Calculations on W2Fe3As (P63/mmc) (with the lattice vectors of W2Fe3P) with PBEsol+DMFT yield a max. long-lived d moment (PM state) of 0.517 Bohr magnetons, a largest instantaneous d-shell magnetic moment of 1.791 Bohr magnetons and a mass enhancement factor of 1.559.
With PBEsol+DMFT, we obtain for Sc3Ag3VTe8 (R-3m) a max. long-lived d moment (PM state) of 2.210 Bohr magnetons and a largest instantaneous d-shell magnetic moment of 2.609 Bohr magnetons.
Calculations on TiIrSi (Pnma) (-1% uniaxial strain along [001]) with PBEsol+DMFT yield a max. long-lived d moment (PM state) of 0.187 Bohr magnetons, a largest instantaneous d-shell magnetic moment of 1.604 Bohr magnetons and a mass enhancement factor of 1.143.
With PBEsol+DMFT, we obtain for Fe2Ni3Ge (P-3m1) (under 4.5 GPa) a max. long-lived d moment (PM state) of 2.317 Bohr magnetons and a largest instantaneous d-shell magnetic moment of 2.615 Bohr magnetons.
Calculations on CrPt3Te8 (C2/m) with PBEsol+DMFT yield a max. long-lived d moment (PM state) of 3.334 Bohr magnetons and a largest instantaneous d-shell magnetic moment of 3.553 Bohr magnetons.
Calculations on FeTi2Si2 (P4/mbm) with PBEsol+DMFT yield a max. long-lived d moment (PM state) of 0.731 Bohr magnetons, a largest instantaneous d-shell magnetic moment of 1.817 Bohr magnetons and a mass enhancement factor of 1.916.
Calculations on Pd4In3 (I4/mmm) (with the lattice vectors of Ag4In3) with PBEsol+DMFT yield a max. long-lived d moment (PM state) of 0.007 Bohr magnetons, a largest instantaneous d-shell magnetic moment of 0.627 Bohr magnetons and a mass enhancement factor of 1.007.
With PBEsol+DMFT, we obtain for V3Ta2Al (P4/mmm) a max. long-lived d moment (PM state) of 0.315 Bohr magnetons, a largest instantaneous d-shell magnetic moment of 1.945 Bohr magnetons and a mass enhancement factor of 1.253.
With PBEsol+DMFT, we obtain for RuCoIr6 (P4/mmm) a max. long-lived d moment (PM state) of 0.422 Bohr magnetons, a largest instantaneous d-shell magnetic moment of 1.555 Bohr magnetons and a mass enhancement factor of 1.185.
Calculations on FeCoB2 (P1) with PBEsol+DMFT yield a max. long-lived d moment (PM state) of 0.563 Bohr magnetons, a largest instantaneous d-shell magnetic moment of 1.744 Bohr magnetons and a mass enhancement factor of 1.692.
Calculations on CoCr2Se4 (C2/m) (+3% biaxial strain in the (001) plane, other dimensions held) with PBEsol+DMFT yield a max. long-lived d moment (PM state) of 3.193 Bohr magnetons and a largest instantaneous d-shell magnetic moment of 3.436 Bohr magnetons.
Calculations on VSn2S6 (R-3) (with the lattice vectors of NbSn2S6) with PBEsol+DMFT yield a max. long-lived d moment (PM state) of 0.578 Bohr magnetons, a largest instantaneous d-shell magnetic moment of 1.839 Bohr magnetons and a mass enhancement factor of 1.448.